First-principles data

Q: What does MACE-MPA-0 (machine-learned potential) give for KScHf2O6 (P4/mmm, #123)?
A: The lowest optical-branch frequency at the BZ center (negative for an imaginary mode) is -313.6 1/cm.

Task: estimate the MACE-MPA-0 (machine-learned potential) result for SnCdS2 (P4/mmm, #123).
Answer: mean atomic volume 23 Å³/atom